Within r2SCAN+rVV10, a C atom (bonded to 2 F and C, and to Cu of the surface; one of 2 alike) of intact adsorbed C2F4 on bare Cu(111) (coverage 1.14 per nm²) is found to have a shortest bond length C-F of 1.35 Å, a longest bond length C-F of 1.42 Å, a bond length C-C of 1.53 Å, a bond length C-Cu (to the surface) of 1.98 Å and a height above the adsorbate-free surface's top heavy atom of 1.9 Å.

Within r2SCAN+rVV10, a C atom (bonded to 2 F and C, and to O of the surface) of intact adsorbed hexafluorobutadiene on Ir(111)-(2×2)-O (θ = 1/4, fcc sites) (coverage 0.98 per nm²) (remark: at best metastable, as a reacted form is lower; a bond of the surface opens) is found to have a shortest bond length C-F of 1.34 Å, a longest bond length C-F of 1.47 Å, a bond length C-C of 1.53 Å, a bond length C-O (to the surface) of 1.29 Å and a height above the adsorbate-free surface's top heavy atom of 1.4 Å.

Within r2SCAN+rVV10, a C atom (in C5HF6O2; bonded to 3 F and C; one of 2 alike) of reacted hexafluoroacetylacetone (enol) (split into C5HF6O2 (on Zr) and H (on O)) on bare monoclinic ZrO2(-111) (coverage 0.75 per nm²) (remark: other products may be lower) is found to have a shortest bond length C-F of 1.32 Å, a longest bond length C-F of 1.36 Å, a bond length C-C of 1.54 Å and a height above the adsorbate-free surface's top heavy atom of 2.6 Å.

A C atom (bonded to 3 F and C) of intact adsorbed CF3COOH on Mo(110), with half a layer of O in threefold hollows (2×1) (coverage 0.89 per nm²) was studied in r2SCAN+rVV10 (remark: at best metastable, as a reacted form is lower), where its shortest bond length C-F equals 1.33 Å, its longest bond length C-F equals 1.34 Å, its bond length C-C equals 1.54 Å and its height above the adsorbate-free surface's top heavy atom equals 3.0 Å.